Calculated properties

Task: estimate the RPBE result for CsCl-type RuAl(110) with 3.2 C/nm² at its interface with another CsCl-type RuAl(110) (sequence from the lowest layer up, close-packed atomic rows parallel to each other) (remark: the same calculation in r2SCAN missed its lab check; an idealized interface; a lower structure may exist).
Answer: interface-stack work of separation, weakest plane 3.58 J/m^2

Task: estimate the RPBE result for the Σ19 (32-50) twin boundary in WC-type TaN (remark: not checked against measurements; a lower structure may exist).
Answer: W_sep (work of separation) 3.37 J/m^2